According to PBEsol on HSE06 geometries, N_O-N_O in m-ZrO2 (charge -1, spin 1/2, on the O site with 4 Zr at a mean 2.21 Å and the O site with 4 Zr at a mean 2.21 Å, about Ci symmetry, nucleus: Zr with 5 O at 2.07 to 2.30 Å and 2 N at 2.12 to 2.26 Å, 2.12 Å from the atom with the most spin, mean of 2 alike) (remark: this charge is never the stable one; the isotropic part lacks core polarization) has an axial ⁹¹Zr hyperfine coupling b (A∥ = a + 2b) of -3.30 MHz.